the reaction AlCl2* → AlCl* + Cl* on Mo(321) by rev-vdW-DF2 (remark: this method puts whole depositions too far uphill) → reaction energy (each species adsorbed separately) -0.83 eV
dissociation of adsorbed CH2NH into CH2N* and H* on Si-terminated Mo5Si3(110) by r²SCAN+rVV10//rev-vdW-DF2 (remark: the same calculation in rev-vdW-DF2 missed its lab check) → activation barrier from the adsorbed reactant 1.58 eV, energy of the transition state relative to the gas-phase reactant -0.85 eV
gaseous Li(nacnac), nacnac: N,N'-dimethyl-2,4-pentanediiminato by PBE0-D3(BJ) → dipole moment 2.30 D, HOMO energy -4.76 eV, theoretical HOMO-LUMO gap 4.32 eV, zero-point energy 509.9 kJ/mol, standard entropy at 298 K 424 J/(mol K), harmonic wavenumber of the strongest infrared band 1542 cm-1
bare monoclinic HfO2(-111), ordered monolayer of the phosphonic acid C11H26NO3P (R-PO(OH)2 → RPO3H* + H*, R = 11-aminoundecyl, H* on a surface anion), 2.29 molecules per nm², 1 per cell by BEEF-vdW on rev-vdW-DF2 geometries (remark: this kind of calculation missed its lab check; such changes were mostly too negative; protons moved, so the layer isn't quite the equation's product) → change in work function on coating (the step in the vacuum level, with no band bending) -1.79 eV
the gas-phase reaction Ir(Me-amd)(cod) + H2 → IrH(cod) + HMe-amd, Me-amd: N,N'-dimethylacetamidinato, cod: 1,5-cyclooctadiene by ωB97M-V//PBE0-D3(BJ) (remark: not checked against measurements) → reaction enthalpy at 298 K 162.5 kJ/mol, Gibbs energy of reaction at 298 K and 1 bar 142 kJ/mol, Gibbs energy of reaction at 500 K and 1 bar 125 kJ/mol, Gibbs energy of reaction at 700 K and 1 bar 108 kJ/mol
NH2/NH-terminated amorphous Si3N4 (4.3 NH2/nm², 4.3 NH/nm²), reaction [C2F3O2]* + Mo(CO)6 → [C2F3O2]Mo(CO)5* + CO at a full inhibitor layer of CF3COOH (bound by CF3COOH + NH2* → C2O2F3* + NH3; 3.4 per nm²), less one molecule per cell,, surface cell area 1.16 nm², p = 10 Pa by transition-state theory on r²SCAN+rVV10 (remark: not checked against measurements; its edge-sharing tetrahedra may be unusually reactive; one patch of a glass that a learned potential made; the slab has a lower form; with estimated vibrations) → Arrhenius activation energy of the reaction from the adsorbed state (250 °C) 1.46 eV, log10 of the prefactor of the reaction from the adsorbed state in s⁻¹ (250 °C) 12.9, log10 of the rate constant of the reaction from the adsorbed state in s⁻¹ (250 °C) -1.2, log10 of the reverse rate constant in s⁻¹ (250 °C) 8.2, Arrhenius activation energy of desorption of the gaseous product (250 °C) 0.15 eV, log10 of the prefactor of desorption of the gaseous product in s⁻¹ (250 °C) 14.4
Al on Pd's site in amorphous Pd80Si20, mean over sites by RPBE on r²SCAN geometries (remark: not checked against measurements; a learned potential made the glass; some hops differ from the host atom's; sites were chosen for an easy hop of the host's atom) → binding energy to a neighbouring Pd vacancy (positive if they attract) -0.09 eV
amorphous In-Ga-Zn oxide (In:Ga:Zn = 2:1:1), O atom (neighbours In at 2.04 Å (which has 4 O), Zn at 2.07 Å (4 O), In at 2.10 Å (6 O), In at 2.11 Å (6 O)), defect-free, quenched sample 7 by HSE06 ΔSCF on r²SCAN geometries (remark: not checked against measurements; a learned potential made the glass) → core-level O 1s binding-energy shift (relative to its element's mean in the defect-free film) 0.27 eV
C (space group Fd-3m), N on C's site next to O on C's site, charge +1, C3v symmetry, atom: the defect's N, with 3 C as neighbours by PBEsol at r²SCAN's lattice → single-atom (Einstein) wavenumber (stiffest axis, with all other atoms held) 975 cm-1
zinc-blende InAs (space group F-43m), interstitial Cu, charge +1, no free-carrier scattering, 1e20 defects/cm³ by PBEsol (partly with r²SCAN force constants) + T-matrix and Boltzmann transport (remark: the same calculation in r2SCAN missed its lab check on dopants that give free carriers; the defect's scattering is probably a little low; the host's gap nearly or wholly closes in this functional) → mean phonon-defect scattering rate (0.5 THz) 0.073 ns⁻¹, mean phonon-defect scattering rate (1 THz) 7.9 ns⁻¹, mean phonon-defect scattering rate (1.5 THz) 47 ns⁻¹, mean phonon-defect scattering rate (2 THz) 45 ns⁻¹
Ru (0001), bare, reaction [C4H10O3P]H* + HfCl4 → [C4H10O3P]HfCl3* + HCl at a full inhibitor layer of butylphosphonic acid (bound by BuPO3H2 → PC4H10O3* + ½ H2; 5.7 per nm²), lateral cell area: 1.57 nm² by rev-vdW-DF2//r²SCAN+rVV10 (remark: not checked against measurements; a chelated product may be lower; the reference layer relaxed to a lower form; the separated products may be too high) → reaction energy (from the separated reactants to the separated products) 1.67 eV
single Ir adatom on clean NiSi(010) (Pnma setting with b as the shortest axis) by transition-state theory on r²SCAN+rVV10 (remark: this method missed its lab check on barriers; the adatom is metastable, as it's lower once it enters or rearranges the surface; probably depends on the cell's size; the thin slab distorts; the surface is metastable, as it has a lower form) → rate per path of hopping in the second easiest direction (25 °C) 4.1e-41 s⁻¹, rate per path of hopping in the second easiest direction (100 °C) 1.8e-30 s⁻¹, rate per path of hopping in the second easiest direction (250 °C) 2.5e-18 s⁻¹, rate per path of hopping in the second easiest direction (400 °C) 1.4e-11 s⁻¹
a stack of MoSe2, WSe2 and MoSe2 (bottom to top) in AbA BcB CbC stacking, sites lettered from the bottom, anions in capitals, strained to a common lattice by optB86b-vdW (remark: not checked against measurements) → lattice constant 3.293 Å, interlayer binding energy (per interface) 25.01 meV/Å², electrostatic potential step (vacuum above minus below) -50.6 mV, out-of-plane 2D polarization (positive upward) -0.448 pC/m
pair of neutral C and Al atoms in vacuum, pair energy minus the sum of the isolated-atom energies, lowest state found by scalar-relativistic r²SCAN (remark: not checked against measurements) → interaction energy (0.07 Å apart) 10149.2 eV, interaction energy (0.1 Å apart) 6034.0 eV, interaction energy (0.125 Å apart) 4238.2 eV, interaction energy (0.15 Å apart) 3128.1 eV, interaction energy (0.2 Å apart) 1899.1 eV, interaction energy (0.25 Å apart) 1258.6 eV
a free-standing (-111) film of 3 cation layers cut from monoclinic (P21/c) ZrO2, in-plane lattice relaxed, with areas as cut, bare by r²SCAN+rVV10 (remark: this method missed its lab check) → change from the bulk in the spacing between cation layers 1 and 2 (counted from the surface, mean of both faces) 1.5 %
dissociation of adsorbed CpH into adsorbed Cp and H on the Al-terminated Al3Ti(110) surface by optB88-vdW//rev-vdW-DF2 (remark: not checked against measurements) → reaction energy (each species adsorbed separately) -0.13 eV